| compound | symmetry | theory | result |
|---|---|---|---|
| tetragonal MnNi3P | P4/nmm | r2SCAN+rVV10 | E_f -0.4 eV per atom |
| hexagonal ScNbC2 | P63/mmc | r2SCAN | E_f -0.6 eV per atom |
| monoclinic V2P2O7 | C2/m | r2SCAN+rVV10 | E_f -2.4 eV per atom |
| cubic Rb2Ge2O3 | I213 | an optimally tuned hybrid with spin-orbit coupling | calculated band gap 3.5 eV |